DFT results

We ran r2SCAN+rVV10 on tetragonal AgFe2InTe4 in I-42m, tetragonal and found that its incompressibility is 47 GPa.
We ran r2SCAN+U on rhombohedral MgNi4O8 in R-3m, rhombohedral (remark: with a gain too small to trust) and found that its spin-spiral period length 2π/q is 16 angstrom, its departure from collinearity between the closest mutually rotated neighbouring moments in the spiral is 63 degrees and its spin rotation per unit length along the spiral propagation direction is 224 ° per nm.
We ran r2SCAN+U on the (110) face of monoclinic Fe2O7Ti2 in C2/m, monoclinic and found that its surface energy is 0.9 J/m2.
We ran r2SCAN meta-GGA on the (010) surface of Fe13Co2 in C2/m and found that its surface energy is 2.6 J/m2.
We ran r2SCAN+U on angelellite (As2Fe4O11) and found that its incompressibility is 131 GPa.
We ran r2SCAN meta-GGA on LiScSe2 in R-3m and found that its net magnetic moment μ is 0.0 μB/atom.
We ran r2SCAN meta-GGA on tetragonal CCeCr2Si2 in P4/mmm, tetragonal and found that its net magnetic moment μ is 0.6 μB/atom.
When Sr2AlO4 in I4/mmm is calculated with r2SCAN meta-GGA, the incompressibility is 126 GPa.
We ran r2SCAN meta-GGA on tetragonal Co5MgTi4 in P4/mmm, tetragonal (remark: the magnetic order is undecided) and found that its net magnetic moment μ is 0.3 μB/atom.
When spinel ZnIn2O4 in Fd-3m is calculated with r2SCANh, the V/N is 13 Å³/atom.
We ran r2SCAN meta-GGA on the (001) face of orthorhombic Ir2Mn in Cmcm, orthorhombic and found that its surface energy is 2.0 J/m2.
We ran HSE06 hybrid DFT on trigonal BaMgO8Si2Sr2 in P-3m1, trigonal and found that its computed E_gap is 6.7 eV.